ZnMn4S2Te3 [R3m]
functional: LDA
mean atomic volume: 23.5 Å³ per atom

MgYAlSn2 [P3m1]
functional: HSE06
lowest zone-centre optic mode frequency (negative when imaginary): 77.60 cm⁻¹

Ba2YSbO6 [R-3]
functional: PBEsol
formation energy from the elements: -2.77 eV per atom

K2BeGeTe4 [I-4], +1% (001) biaxial strain
functional: DD-r²SCANH
theoretical minimum direct band gap: 2.363 eV

SiGe [Fmmm], pressurized to 1 GPa
functional: PBEsol
mean atomic volume: 22.2 Å³ per atom

Ti3RuPt2Fe3Al3 [Imm2]
functional: r²SCAN
remark: doubtful
net spin moment: 0.07 μ_B/atom

MgBe4SSe4 [I-4m2]
functional: HSE06
mean atomic volume: 18.1 Å³ per atom

LaScNi2Sn2 [P-3m1], pressurized to 2 GPa
functional: r²SCAN
remark: without LO-TO splitting
highest optical phonon frequency at Γ: 235 cm⁻¹

Al2Te5 [Cmc21]
functional: LDA
theoretical minimum direct band gap: 1.075 eV

SrSiF [R-3m]
functional: SOGGA11
remark: doubtful: it relaxed to a cell whose proportions differ from the given one's by over 8%
CBM effective mass: 0.29 m_e

Al5In3 [Amm2]
functional: PET-MAD-S 1.6 (machine-learned potential)
remark: doubtful: it relaxed to a cell whose proportions differ from the given one's by over 8%
formation energy from the elements: 0.18 eV per atom

B3 BeTe
functional: r²SCAN
mean atomic volume: 22.7 Å³ per atom

InAl7As5Bi3 [R3m]
functional: PBE0+SOC
theoretical minimum direct band gap: 0.458 eV

MgBeZnTe3 [Imm2]
functional: PBEsol
mean atomic volume: 27.5 Å³ per atom

Ge2Sn3 [R3m], +4.5% biaxial strain in the (0001) plane, other dimensions held
functional: PBEsol
remark: without LO-TO splitting
highest optical phonon frequency at Γ: 202 cm⁻¹

YMoN3 [Cmcm]
functional: r²SCAN
remark: doubtful
m_h* (harmonic average over directions): 0.756 m_e

Ba3NbSn2O9 [P-3m1]
functional: AM05
DOS within ~0.4 eV of E_F: 0.129 states/eV per atom

MgHg5Se4Te2 [P3m1], -1% biaxial strain in the (0001) plane
functional: PET-MAD-S 1.6 (machine-learned potential)
mean atomic volume: 30.8 Å³ per atom

SrYGa4 [F-43m]
functional: SevenNet-l3i5 (machine-learned potential)
B_0: 58 GPa

Zr2CoSi2 [C2/m], under uniaxial strain of -3% in the [100] direction
functional: PBEsol
lowest zone-centre optic mode frequency (negative when imaginary): 100.8 cm⁻¹

Mo4Ir3Rh [I4/mmm]
functional: BLYP
remark: doubtful: it includes the strain energy of another functional's geometry
ΔH_mix relative to MoIr (P4/mmm) and MoRh (P4/mmm): -4.532 meV per atom

Ag2ZnGeS4 [Pc]
functional: HISS
theoretical VBM–CBM gap: 2.95 eV
observed: Ag2ZnGeS4 (phase not stated): band gap = 2.5 eV (powder)

FrNaTe [P4/nmm]
functional: PBEsol
static dielectric constant ε_0: 9.1

Na3Ta2BiO9 [P-3m1]
functional: HSE06
theoretical minimum direct band gap: 3.969 eV

Ni6In5Sn [R32], shear strain of +2.25% between the [0001] and [1-100] directions
functional: PBEsol
lowest zone-centre optic mode frequency (negative when imaginary): 64.26 cm⁻¹

Ti2PtAl3 [R-3m]
functional: HSE06
B_0: 152 GPa

ScSb3Se3Te3 [Pm]
functional: r²SCAN+rVV10
formation energy from the elements: -0.56 eV per atom

LaO2 [C2/m]
functional: PET-OMat-S (machine-learned potential)
lattice thermal conductivity at 300 K, averaged over x, y and z: 6.439 W/m·K
average κ_L at 300 K (isotopically pure): 6.441 W/m·K

HfSi5Mo2Ru4 [I4/mmm]
functional: PBEsol
elastic modulus C33: 390.1 GPa
elastic modulus C44: 93.95 GPa
VRH Poisson's ratio: 0.328
longitudinal sound speed in the polycrystalline material: 6.359 km/s
transverse elastic wave velocity in the polycrystal: 3.219 km/s
Debye temperature Θ_D from the average sound velocity: 451.8 K

Mn2IrGe [P4/mmm]
functional: r²SCAN+SOC
net spin moment: 1.83 μ_B/atom

Ti4RhPd [P4/mmm]
functional: LDA
remark: doubtful: it includes the strain energy of another functional's geometry
formation energy from the elements: -0.54 eV per atom

MgCd4S2Se3 [R3m]
functional: PBEsol
m_h* (harmonic average over directions): 0.258 m_e
VRH shear modulus G: 16.14 GPa
Young's modulus (Voigt–Reuss–Hill average): 44.03 GPa
elastic modulus C11: 80.75 GPa
elastic modulus C12: 43.05 GPa